Task: estimate the DFT-r2SCAN result for Cu_Y in cubic Y2O3 (space group Ia-3) (6-fold O-coordinated Y site, mean distance 2.28 Å, total magnetic moment 2 μB for q = 0 and 1 μB for q = -1, metastable configuration for q = -1) (remark: such values missed their lab check).
Answer: full width at half maximum of the emission band at 0 K for electron capture at charge 0 0.47 eV

Q: What does DD-r2SCAN give for Mo on Al's site in wurtzite AlN (space group P63mc) (net spin 1 μB at charge +2 and 2 μB at charge +1) (remark: such values missed their lab check)?
A: The full width at half maximum of the emission band at 0 K for electron capture at charge +2 is 0.60 eV and the emission FWHM at 0 K for hole capture in charge state +1 is 0.58 eV.

Task: estimate the DD-r2SCAN result for Si on N's site next to interstitial H in β-Si3N4 (space group P63/m) (on the N site with 3 Si neighbours at a mean 1.73 Å, net spin 0 μB at charge +2 and 1 μB at charge +1, in a metastable form at charge +1) (remark: one charge is never the lowest (negative U); the pair isn't bound at some charges; such values missed their lab check).
Answer: full width at half maximum of the emission band at 0 K for electron capture at charge +2 0.54 eV and emission FWHM at 0 K for hole capture in charge state +1 0.63 eV

Q: What does DFT-HSE06 give for Ge on C's site next to Mg on C's site in C (space group Fd-3m) (net spin 1 μB at charge -1 and 0 μB at charge -2) (remark: it has rearranged away from the named sites; the pair isn't bound at some charges; such values missed their lab check)?
A: The emission FWHM at 0 K for hole capture in charge state -2 is 0.33 eV.

Task: estimate the DFT-HSE06 result for N_i in GaAs (spin magnetic moments of 1 and 0 μB in charge states 0 and -1, respectively) (remark: such values missed their lab check).
Answer: emission FWHM at 0 K for hole capture in charge state -1 0.14 eV

Q: What does HISS give for the (Cl_C–F_i) defect complex in 4H-SiC (hexagonal C site, spin moment 1 μB in charge state +1 and 0 μB in charge state 0) (remark: such values missed their lab check)?
A: The emission FWHM at 0 K for hole capture in charge state 0 is 0.50 eV.

Task: estimate the DFT-HSE06 result for Pt_In in InP (spin magnetic moments of 3 and 2 μB in charge states 0 and -1, respectively) (remark: the spin is unsure; such values missed their lab check).
Answer: full width at half maximum of the emission band at 0 K for electron capture at charge 0 0.11 eV and emission FWHM at 0 K for hole capture in charge state -1 0.14 eV

Task: estimate the DD-r2SCAN result for Co_La in A-type La2O3 (M_tot = 3 μ_B at q = -1, M_tot = 2 μ_B at q = -2, metastable state at q = -2) (remark: it has rearranged away from the named sites; one vibration describes it poorly; the host also self-traps holes; such values missed their lab check).
Answer: emission FWHM at 0 K for hole capture in charge state -2 0.40 eV

Q: What does HISS give for C_O in o-HfO2 (space group Pca2_1) (4-fold Hf-coordinated O site, mean distance 2.18 Å, total magnetic moment 0 μB for q = +4 and 1 μB for q = +3, metastable configuration for q = +3) (remark: it has rearranged away from the named sites; such values missed their lab check)?
A: The emission FWHM at 0 K for hole capture in charge state +3 is 0.49 eV.

Task: estimate the HISS result for the (Zr_Si–H_i) defect complex in α-quartz SiO2 (space group P3_221) (spin magnetic moments of 0 and 1 μB in charge states +1 and 0, respectively) (remark: one charge is never the lowest (negative U); such values missed their lab check).
Answer: full width at half maximum of the emission band at 0 K for electron capture at charge +1 0.59 eV and emission FWHM at 0 K for hole capture in charge state 0 0.59 eV

Task: estimate the HISS result for the (Mg_Zn–V_In) defect complex in InGaZnO4 (space group P2/m) (cation-ordered model, 6-fold O-coordinated In site, mean neighbour distance 2.19 Å, spin moment 2 μB at charge -1 and 1 μB at charge -2) (remark: the same atoms are lower as another defect; such values missed their lab check).
Answer: full width at half maximum of the emission band at 0 K for electron capture at charge -1 0.53 eV

Q: What does DFT-HSE06 give for Zr_Ga in GaP (spin magnetic moments of 0 and 1 μB in charge states +1 and 0, respectively) (remark: such values missed their lab check)?
A: The full width at half maximum of the emission band at 0 K for electron capture at charge +1 is 0.13 eV and the emission FWHM at 0 K for hole capture in charge state 0 is 0.13 eV.

Task: estimate the DFT-HSE06 result for the (Ca_Ga–P_N) defect complex in GaN (spin magnetic moments of 1 and 0 μB in charge states 0 and -1, respectively) (remark: the pair isn't bound at some charges; such values missed their lab check).
Answer: full width at half maximum of the emission band at 0 K for electron capture at charge 0 0.37 eV and emission FWHM at 0 K for hole capture in charge state -1 0.34 eV

Q: What does DD-r2SCAN give for Zn_In in bixbyite In2O3 (space group Ia-3) (6-fold O-coordinated In site, mean distance 2.19 Å, total magnetic moment 1 μB for q = 0 and 0 μB for q = -1, metastable configuration for q = 0) (remark: the same atoms are lower as another defect; the host also self-traps holes; such values missed their lab check)?
A: The emission FWHM at 0 K for hole capture in charge state -1 is 0.33 eV.

Q: What does HISS give for the (Hf_Ga–V_O) defect complex in beta-Ga2O3 (space group C2/m) (CN(Ga site) = 6 O at 2.00 Å on average, CN(O site) = 3 Ga at 1.87 Å on average, total moment 1 μ_B in the +2 charge state and 0 μ_B in the +1 charge state, using the metastable structure of the +2 charge state) (remark: one charge is never the lowest (negative U); the pair isn't bound at some charges; such values missed their lab check)?
A: The full width at half maximum of the emission band at 0 K for electron capture at charge +2 is 0.55 eV.

Q: What does HISS give for As_O in monoclinic ZrO2 (space group P2_1/c) (3-fold Zr-coordinated O site, mean distance 2.09 Å, total magnetic moment 0 μB for q = +3 and 1 μB for q = +2, metastable configuration for q = +3) (remark: it has rearranged away from the named sites; one charge is never the lowest (negative U); such values missed their lab check)?
A: The full width at half maximum of the emission band at 0 K for electron capture at charge +3 is 0.44 eV.

Q: What does DFT-HSE06 give for the (Ga_Si–V_Ge) defect complex in zinc-blende SiGe (ordered compound, not a random alloy, M_tot(q = 0) = 1 μB, M_tot(q = -1) = 2 μB) (remark: the same atoms are lower as another defect; the spin is unsure; such values missed their lab check)?
A: The full width at half maximum of the emission band at 0 K for electron capture at charge 0 is 0.11 eV.

Task: estimate the HISS result for vanadium on the boron site in BN (space group F-43m) (spin magnetic moments of 2 and 3 μB in charge states 0 and -1, respectively) (remark: such values missed their lab check).
Answer: emission FWHM at 0 K for hole capture in charge state -1 0.56 eV

Q: What does DFT-HSE06 give for Ti_Mo in 2H-MoS2 (spin magnetic moments of 0 and 1 μB in charge states 0 and -1, respectively) (remark: such values missed their lab check)?
A: The full width at half maximum of the emission band at 0 K for electron capture at charge 0 is 0.04 eV and the emission FWHM at 0 K for hole capture in charge state -1 is 0.04 eV.

Task: estimate the DD-r2SCAN result for C_N in sinoite (Si2N2O) (spin magnetic moments of 1 and 0 μB in charge states 0 and -1, respectively) (remark: such values missed their lab check).
Answer: full width at half maximum of the emission band at 0 K for electron capture at charge 0 0.68 eV and emission FWHM at 0 K for hole capture in charge state -1 0.69 eV

Q: What does DD-r2SCAN give for Mo_Ti in tetragonal SrTiO3 (spin magnetic moments of 0 and 1 μB in charge states +2 and +1, respectively) (remark: depends on the cell's size; may include a distortion of the host itself; such values missed their lab check)?
A: The emission FWHM at 0 K for hole capture in charge state +1 is 0.54 eV.

Q: What does HISS give for Mn_Al in α-Al2O3 (space group R-3c) (spin magnetic moments of 3 and 4 μB in charge states +1 and 0, respectively) (remark: a lower electronic state was found; such values missed their lab check)?
A: The emission FWHM at 0 K for hole capture in charge state 0 is 0.76 eV.

Q: What does DD-r2SCAN give for V_Si in ZrSiO4 (space group I4_1/amd) (M_tot = 0 μ_B at q = -2, M_tot = 1 μ_B at q = -3, metastable state at q = -3) (remark: one charge is never the lowest (negative U); such values missed their lab check)?
A: The emission FWHM at 0 K for hole capture in charge state -3 is 0.55 eV.

Q: What does DD-r2SCAN give for vanadium on the titanium site in anatase TiO2 (space group I4_1/amd) (spin magnetic moments of 1 and 2 μB in charge states 0 and -1, respectively) (remark: the host also self-traps holes; such values missed their lab check)?
A: The emission FWHM at 0 K for hole capture in charge state -1 is 0.55 eV.

Q: What does HISS give for Ru_Sn in cassiterite (SnO2) (spin magnetic moments of 3 and 2 μB in charge states +1 and 0, respectively) (remark: such values missed their lab check)?
A: The full width at half maximum of the emission band at 0 K for electron capture at charge +1 is 0.50 eV and the emission FWHM at 0 K for hole capture in charge state 0 is 0.48 eV.

Q: What does DFT-r2SCAN give for Pt on Si's site next to interstitial Li in diamond cubic Si (space group Fd-3m) (net spin 0 μB at charge +1 and 1 μB at charge 0) (remark: the spin is unsure; such values missed their lab check)?
A: The full width at half maximum of the emission band at 0 K for electron capture at charge +1 is 0.08 eV and the emission FWHM at 0 K for hole capture in charge state 0 is 0.09 eV.